Simulation summary

crystal  symmetry  case  theory  remark  net p spin on the atom (in its PAW sphere) [electrons]
sapphire (alumina)  -  $\mathrm{F_{O}}$-$\mathrm{H_{i}}$ complex, charge -1, spin 1/2, about C1 symmetry, nucleus: O with 4 Al at 1.79 to 2.06 Å, 1.88 Å from the atom with the most spin  hybrid DFT (HSE06)  this charge is never the stable one  0.056
low quartz (silica)  -  $\mathrm{Mg_{Si}}$-$\mathrm{V_{O}}$ complex, charge +1, spin 1/2, about C1 symmetry, nucleus: O with 1 Si at 1.57 Å and 1 Mg at 1.80 Å, 2.82 Å from the atom with the most spin  hybrid DFT (HSE06)  HSE06, which gave the structure, may spread the hole too far  0.045
monoclinic HfO2  P21/c  interstitial B, charge +2, spin 1/2, about C1 symmetry, nucleus: O with 4 Hf at 2.08 to 2.27 Å, 2.43 Å from the atom with the most spin  hybrid DFT (HSE06)  this charge is never the stable one  0.032
ZnO (zinc oxide)  -  $\mathrm{Li_{Zn}}$-$\mathrm{V_{Zn}}$ complex, charge -2, spin 1/2, about C1 symmetry, nucleus: O with 3 Zn at 1.93 to 1.94 Å and 1 Li at 1.96 Å, 2.95 Å from the atom with the most spin  hybrid DFT (HSE06)  -  0.023
monoclinic zirconia  -  $\mathrm{La_{Zr}}$ defect, charge +1, spin 1, about C1 symmetry, nucleus: O with 1 O at 2.11 Å and 4 Zr at 2.22 to 2.45 Å, 2.11 Å from the atom with the most spin  hybrid DFT (HSE06)  a lower, rearranged state exists  0.385
β-silicon nitride  No. 176  $\mathrm{C_{Si}}$-$\mathrm{C_{Si}}$ complex, charge +1, spin 1/2, about Cs symmetry, nucleus: N with 3 Si at 1.73 to 1.74 Å, 2.79 Å from the atom with the most spin, mean of 2 alike  hybrid DFT (HSE06)  -  0.033
monoclinic HfZrO$_4$ (HZO)  No. 7  $\mathrm{N_{O}}$ defect, polar orthorhombic phase, Hf and Zr in alternate (001) planes, charge 0, spin 1/2, on the O site with 2 Hf and 1 Zr at a mean 2.11 Å, about C1 symmetry, nucleus: O with 2 Zr at 2.03 to 2.15 Å and 1 Hf at 2.13 Å, 2.82 Å from the atom with the most spin  hybrid DFT (HSE06)  this charge is never the stable one  0.020
monoclinic InGaZnO$_4$ (IGZO)  No. 10  $\mathrm{Sn_{Ga}}$-$\mathrm{O_{i}}$ complex, Ga and Zn ordered in rows, charge 0, spin 1/2, about C1 symmetry, nucleus: O with 1 Ga at 1.96 Å and 3 In at 2.14 to 2.32 Å, 2.38 Å from the atom with the most spin  hybrid DFT (HSE06)  this charge is never the stable one  0.080
wurtzite AlN  P63mc  Ge on N's site, charge +1, spin 1, about Cs symmetry, nucleus: N with 4 Al at 1.88 to 1.91 Å, 3.24 Å from the atom with the most spin  hybrid DFT (HSE06)  -  0.032
β-gallium oxide  No. 12  $\mathrm{Ge_{Ga}}$-$\mathrm{V_{Ga}}$ complex, charge -1, spin 1/2, on the Ga site with 4 O at a mean 1.84 Å and the Ga site with 4 O at a mean 1.84 Å, about Cs symmetry, nucleus: O with 3 Ga at 2.01 to 2.07 Å, with the most spin  hybrid DFT (HSE06)  this charge is never the stable one  0.693
Si2N2O  Cmc21  vacancy of N, charge +2, spin 1/2, about C1 symmetry, nucleus: O with 2 Si at 1.59 to 1.65 Å, 1.59 Å from the atom with the most spin  hybrid DFT (HSE06)  this charge is never the stable one  0.034
GaN (gallium nitride)  -  $\mathrm{O_{N}}$-$\mathrm{V_{Ga}}$ complex, charge +1, spin 3/2, about Cs symmetry, nucleus: N with 3 Ga at 1.93 to 1.94 Å, with the most spin, mean of 3 alike  hybrid DFT (HSE06)  a state with opposed spins is lower; the ground state is unsure  0.550